Computed values

the (100) DyRh₂Si₂ surface (P4/nmm, No. 129) was studied in r2SCAN, where its surface energy equals 1.73 J/m^2.

The (111) surface of TiRh3 (Pm-3m) was studied in r2SCAN, where its work function φ equals 4.64 eV.

ordered CdTe₀.₂₅Se₀.₇₅ (Pmm2, No. 25) was studied in r²SCAN+rVV10, where its volumetric mass density equals 5.66 g/cm3, its decomposition energy ΔEd (compound minus competing phases) equals 8 meV/atom and its cohesive energy per atom equals 2.66 eV atom⁻¹.

the (10-10) Re₃Rh surface (P6₃/mmc, No. 194) was studied in r2SCAN, where its surface energy equals 2.76 J/m^2.

Dy₆Ni₂Si (Immm, No. 71) was studied in r2SCAN, where its spectral bandwidth of optical hyperbolicity equals 0.00 eV, its CIELAB chroma equals 1, its lightness L* equals 77, its CIELAB a* equals 0.00, its yellowness (b*) equals 1 and its minimum principal-axis plasma energy ħω_p,min equals 1.91 eV.

Cu₃As (Pm-3m, No. 221) was studied in r2SCAN, where its r.m.s. velocity on the Fermi surface equals 10.04 10⁵ m/s, its plasma frequency for light polarized along a equals 7.54 eV, its plasma frequency along the b axis equals 7.54 eV and its ωp (E ∥ c) equals 7.54 eV.

RbSn (I4₁/acd, No. 142) was studied in r2SCAN, where its LTC in the direction of easiest heat flow at 300 K from the phonon Boltzmann equation at the r2SCAN level equals 0.29 W/mK.

Within phonons alone in r²SCAN, at 300 K, Na₂CdIn (F-43m, No. 216) (spin-orbit: if heavy) is found to have a phonon contribution to the electrical resistivity at 300 K of 16.41 μΩ·cm and an electronic mean free path ℓ at T = 300 K from r²SCAN, with any spin–orbit coupling correction included of 10.1 nm.

Hf₆NiSb₂ (P-62m, No. 189) was studied in r2SCAN, where its E_f equals -0.56 eV atom⁻¹.

Within Boltzmann equation in the hybrid HSE06, CuV2O6 (P-1) (remark: without scattering by spins) is found to have a κL,max/κL,min (HSE06, 300 K) of 2.76, a phonon thermal conductivity κph at 300 K in the direction of poorest heat conduction, calculated with HSE06 of 2.36 W/mK and an orientationally averaged κph at T = 300 K from the BTE with HSE06 force constants of 4.47 W/mK.

Within r2SCAN, the (10-10) Ac₆OsO₁₂ surface (R-3, No. 148) is found to have a surface energy of 0.79 J/m^2.

Within RPBE, layered perovskite Ca₃Ti₂O₇ (compare: mixture) is found to have a RPBE equilibrium volume of 12.68 Å³ per atom and a RPBE formation energy of -2.922 eV atom⁻¹. As measured, Ca3Ti2O7 (Cmc21) has a formation enthalpy of -3950.5 kJ/mol (298 K).